Calculated properties

crystal & space group & case & method & closest separation of the Ga atom pair [Å] \\
\hline
Ir$_{3}$Rh$_{15}$Al$_{16}$Ga$_{2}$ & #12 & closely spaced dopants & DFT-r2SCAN & 2.988 \\
Sn$_{6}$GaGe$_{8}$C$_{3}$ & #1 & pair in the middle configuration & DFT-r2SCAN & 3.715 \\
Ag9Ga2Sn16 & Cm & far pair & DFT-r2SCAN & 4.500 \\
Zr$_{2}$Co$_{12}$GaSi$_{6}$ & #6 & closely spaced dopants & DFT-r2SCAN & 3.190 \\
La$_{3}$Pd$_{3}$Ag$_{3}$Al$_{5}$Ga & #8 & closely spaced dopants & DFT-r2SCAN & 4.054 \\
Ti2Cu2Al11Ga & P1 & close pair & DFT-r2SCAN & 2.871 \\
Pt$_{2}$Ni$_{4}$Al$_{5}$Ga & #44 & pair in the middle configuration & DFT-r2SCAN & 4.009 \\